Computed values

Within r²SCAN, from the Fermi surface, Pd5CdP (P4/mmm) is found to have a mean plasma energy ħω_p of 4.54 eV.
Within r²SCAN, from the Fermi surface, B3Zr2 (Cmcm) is found to have a mean plasma energy ħω_p of 4.07 eV.
HfTe3 (P21/m) was studied in r²SCAN+rVV10, from the Fermi surface, where its mean plasma energy ħω_p equals 3.61 eV.
Within r²SCAN, from the Fermi surface, Ti2Pt3 (Cmcm) is found to have a mean plasma energy ħω_p of 3.41 eV.
Cu5GeP (P4/mmm) was studied in r²SCAN, from the Fermi surface, where its mean plasma energy ħω_p equals 6.04 eV.
Within r²SCAN, from the Fermi surface, Mg2B (P-3m1) is found to have a mean plasma energy ħω_p of 5.94 eV.
Within r²SCAN, from the Fermi surface, SeY2 (Cmcm) is found to have a mean plasma energy ħω_p of 2.58 eV.
Sc2OsAu (Fm-3m) was studied in r²SCAN, from the Fermi surface, where its mean plasma energy ħω_p equals 5.90 eV.